zinc-blende CdSe (space group F-43m), neutral Cd vacancy, 32-atom cell, Se-rich by SevenNet-l3i5 (machine-learned potential) → formation energy E_f 1.46 eV
KI (space group Pm-3m), (110) surface, 6.1 Å film by GGA-PBE → valence band maximum below the vacuum level 5.12 eV [lab value: KI (Fm-3m): ionisation energy 7.19 eV (photoelectric threshold)]
alpha-trigermanium tetranitride, C on the N site (C(N)) (site 3 of 4), 1 of 16 replaced by MACE-MPA-0 (machine-learned potential) → substitutional energy 2.32 eV
Ga₅AlP₆ (space group Pm) by GGA-PBE → formation energy per atom -0.46 eV atom⁻¹
α-Bi2SeO5 (space group Aem2), neutral Bi vacancy (site 2 of 3), 32-atom cell by r2SCAN+D3(BJ) → net magnetic moment of the simulation cell (spin only) 1 Bohr magnetons, maximum local spin moment 0.638 Bohr magnetons
ScGaN₂ (space group Fd3̄m), (001) facet, 6.5 Å slab by GGA-PBEsol → valence band maximum below the vacuum level 4.25 eV
Mg2AgAu (space group P4/mmm) by LDA → atomic volume 16.8 Å³/atom
Mg₃CuO₄ (space group Pm3̄m), Au on the Mg site (Au(Mg)), 1 of 12 replaced by r²SCAN → substitutional energy 8.80 eV
chalcopyrite CGSe, (110) facet, 7.9 Å slab by GLLB-SC → theoretical direct band gap 2.308 eV [lab value: bulk CuGaSe2 (chalcopyrite, I-42d): band gap 1.68 eV]
SnSi2CGe2 (space group Imm2) by LDA → Debye characteristic temperature from elastic data 468.4 K
AlGaMgO₄ (space group R3m), (112̄0) facet, 6.3 Å slab by GGA-PBEsol → valence band maximum below the vacuum level 6.18 eV
Pb5S4Te (space group I4/m), (110) surface, 13.4 Å film by GGA-PBE → valence band maximum below the vacuum level 4.28 eV
nickel trialuminide (NiAl₃) (space group R3̄m), (112̄0) facet, 8.4 Å slab by EAM (force field) → surface energy 1.28 J/m^2
cobalt monoaluminide (CoAl), (110)-cut slab, ~10 Å thick, outermost Al replaced by Hf by GGA-PBE → electronic DOS in a window of about ±0.2 eV centered on the Fermi energy 0.806 states/eV per atom
vanadium disilicide (VSi₂), (001)-cut slab, film thickness ~10 Å by LDA → cell length a 4.477 Å, lattice parameter b 7.878 Å, avg. NN distance rNN 2.430 Å, out-of-plane distance between the outermost atoms 8.485 Å
FeNiB (space group Ima2), (010) facet, 5.0 Å slab by vdW-DF-cx → magnetization M 0.84 Bohr magnetons per atom